SevenNet-0 (machine-learned potential) run on L12 PtNi3 (Pm-3m) finished: volume = 12.1 Å³/atom